Computed values

zeta′-Au5Sn, -4.5% biaxial strain in the (11-20) plane, other dimensions held; DFT-PBEsol (remark: doubtful); energy relative to the unstrained cell: 83.83 meV/atom
Sn4Si9C [Cm], +0.8% uniaxial strain along [001]; HISS+SOC; energy relative to the unstrained cell: 0.790 meV/atom; uniaxial stress, positive in tension: 1.451 GPa
InSiTe3, two-dimensional crystal, -3% biaxial strain in its plane; DFT-r2SCAN; energy relative to the unstrained cell: 19.65 meV/atom; mean in-plane stress, positive in tension: -2.540 N/m
Au2CuSn4 [C2/m], +3% biaxial strain in the (010) plane; DFT-r2SCAN (remark: doubtful); energy relative to the unstrained cell: 11.74 meV/atom